rev-vdW-DF2 run on the reaction chd* → cyclo[CH2CHCHCHCHCH]* + H* on Ru(0001) precovered with 2.0 CH2CHCHCH2 per nm², 1.02 nm² cell, chd: 1,3-cyclohexadiene (remark: this method missed its lab check on clean surfaces' barriers; the barrier may be too high, as the path starts above the reactants' lowest state; any barrier to entering the layer is left out) finished: transition-state energy referenced to the vapour-phase reactant = -1.61 eV
rev-vdW-DF2 run on surface reaction (CH3)3CNH2_ads → (CH3)3CNH_ads + H_ads on Mo(110) with 1.7 × 10¹⁴ cm⁻² of preadsorbed C6H6, 1.75 nm² cell (remark: this method missed its lab check on clean surfaces' barriers; any barrier to entering the layer is left out) finished: transition-state energy referenced to the vapour-phase reactant = -0.43 eV
optB88-vdW//rev-vdW-DF2 run on CH3OH* → CH2OH* + H* on EtCp-precovered Ir(211) (1.6 EtCp/nm²), 1.82 nm² cell (remark: the same calculation in rev-vdW-DF2 missed its lab check on clean surfaces' barriers; the barrier may be too high, as the path starts above the reactants' lowest state; any barrier to entering the layer is left out) finished: transition-state energy referenced to the vapour-phase reactant = -0.24 eV
rev-vdW-DF2 run on transfer of one oxygen atom from HCOOH* to the surface, leaving CHOH*, on Rh(211) initially covered with 1.7 Cp rings/nm², 1.78 nm² cell (remark: this method missed its lab check on clean surfaces' barriers; the barrier may be too high, as the path starts above the reactants' lowest state; the search may have missed a lower arrangement of the layer; any barrier to entering the layer is left out) finished: transition-state energy referenced to the vapour-phase reactant = 0.14 eV